Within r2SCAN, SiC: 4H-SiC with 3 Si added and 2 C removed, structure 2a9c57 is found to have an energy change from the start of -2.31 eV.

Si: silicon with 3 O and 1 H added, in charge state +1, structure d46019 was studied in r2SCAN, where its energy change from the start equals -0.88 eV.

GaN: GaN with 2 N added, in charge state +1, structure 2c4e7c was studied in PBEsol, where its energy change from the start equals -0.53 eV.

Within r2SCAN, HfO2: the (−111) surface of monoclinic HfO2 with 1 Cl, 1 O and 3 H added, structure 30ae34 is found to have an energy change from the start of 0.10 eV.

Al2O3: α-Al2O3 with 1 Hf added, and 1 Al and 2 O removed, in charge state +1, structure d2d505 was studied in r2SCAN, where its energy change from the start equals 0.15 eV.

SiO2: α-quartz with 1 O and 1 P added, and 1 Si removed, in charge state +1, structure bf7c5b was studied in PBEsol, where its energy change from the start equals -0.02 eV.

AlN: AlN with 2 C and 1 H added, structure 24d66e was studied in PBEsol, where its energy change from the start equals -4.73 eV.

Within PBEsol, Ru: the Ru(0001) surface with 4 N added, structure 4b0bba is found to have an energy change from the start of -2.85 eV.